Calculated properties

Compound	Case	Method	Remark	Principal ¹¹⁵In hyperfine value (smallest in size) [MHz]	Principal ¹¹⁵In hyperfine value (middle in size) [MHz]	Principal ¹¹⁵In hyperfine value (largest in size) [MHz]
InP	Mn substituting for In (Mn_{In}), charge -1, spin 5/2, about Td symmetry, nucleus: In with 4 P at 2.55 to 2.56 Å, 7.22 Å from the atom with the most spin, mean of 12 alike	HSE06 hybrid DFT	the isotropic part lacks core polarization	0.91	0.93	1.06
cubic In₂O₃	Hg substituting for In (Hg_{In}), charge 0, spin 1/2, on the In site with 6 O at a mean 2.19 Å, about C2 symmetry, nucleus: In with 6 O at 2.12 to 2.23 Å, 2.23 Å from the atom with the most spin, mean of 2 alike	HSE06 hybrid DFT	the isotropic part lacks core polarization	-61.3	-61.8	-63.4